[r²SCAN+U] Na4BaCu3F12 [Im-3]: enthalpy of formation = -2.67 eV/atom
[r²SCAN+rVV10] K₃LaPu₂S₆ [No. 12]: enthalpy of formation = -2.05 eV/atom
[r²SCAN+U+rVV10] RbLiFe₂Br₈ [No. 12]: enthalpy of formation = -1.05 eV/atom
[r²SCAN] Cs₂NbOF₅ [No. 107]: enthalpy of formation = -3.25 eV/atom
[r²SCAN] MgAl₂TeS₆ [No. 15]: enthalpy of formation = -0.91 eV/atom
[r²SCAN] BaPt2O4 [I41/a]: enthalpy of formation = -1.38 eV/atom
[r²SCAN] NaPb₂GaO₆ [No. 146]: enthalpy of formation = -1.38 eV/atom
[r²SCAN] Ca₃Hf₂ZrP₆ [No. 12]: enthalpy of formation = -1.46 eV/atom
[r²SCAN+rVV10] C₁₇H₁₆Br₂N₂O₂Zn [No. 2]: enthalpy of formation = -0.14 eV/atom
[r²SCAN+U] CoGeIrO₆ [No. 163]: enthalpy of formation = -1.25 eV/atom
[r²SCAN+U] NiV₂O₆ [No. 38]: enthalpy of formation = -2.01 eV/atom
[r²SCAN+U] La4NiCo3O12 [P-1]: enthalpy of formation = -2.53 eV/atom